Pb3GeSi10 [#160] | DFT-PBEsol | calculated band gap Eg: 0.00 eV
SrFeAlSe4 [#125] | DFT-HSE06 | max. atomic spin moment ms: 3.880 Bohr magnetons
Ca5PdCu4 [#123], at the lattice parameters of Ca5PdAg4 | DFT-PBEsol | DOS near EF (about ±0.2 eV): 0.626 states/eV per atom
CdGeCl6 [#148] | DD-r2SCANH | calculated smallest direct gap: 3.848 eV